Calculated properties

When the reaction Hf* + F* + CF3COOH(g) → Hf(CF3COO)* + HF(g) at a top Hf atom (originally bonded to 6 F; already out on the surface, 6.3 Å from its lattice site) on F-terminated m-HfO$_{2}$(-111) (18.3 F nm⁻²) (reconstructed surface, 1.31 nm² cell) is calculated with HSE06-D3(BJ)//r2SCAN+rVV10 (remark: not checked against measurements; the surface has many rebuilt forms, and lower ones may exist; the surface is metastable, as it has a lower form), the reaction energy for uptake of the ligand is -0.29 eV.
When the reaction Al* + F* + Zn(C2H5)2(g) → Al(C2H5)* + ZnF(C2H5)(g) at a top Al atom (originally bonded to 5 F) on (11-20)-oriented α-AlF$_{3}$ (1.39 nm² supercell) is calculated with ωB97M-V//r2SCAN+rVV10 (remark: not checked against measurements), the reaction energy for uptake of the ligand is 0.52 eV.
We ran RPBE//r2SCAN+rVV10 on the reaction GaBr2* + F* + SiBr4(g) → GaBr3* + SiFBr3(g) at a top Ga atom (originally bonded to 6 F) on GaF$_{3}$(01-12) (6-fold coordinated site) (2.01 nm² supercell) (remark: not checked against measurements; a state may be metastable) and found that its reaction energy for uptake of the ligand is 0.17 eV.
When the reaction Hf(CH3)3* + F* + CH4(g) → Hf(CH3)4* + HF(g) at a top Hf atom (originally bonded to 6 F) on (-111) facet of HfF$_{4}$ (1.78 nm² supercell) is calculated with r2SCAN+rVV10 (remark: not checked against measurements), the reaction energy for uptake of the ligand is 3.31 eV.